First-principles data

## Ru substituting for Co at the Σ3 (112)[1-10] symmetric tilt grain boundary in fluorite CoSi2, substituting on the most open Co site, one solute atom per 1.04 nm²
DFT (r2SCAN) results
remark: not checked against measurements
segregation energy from a substitutional site in bulk CoSi2 (negative if bound): -1.02 eV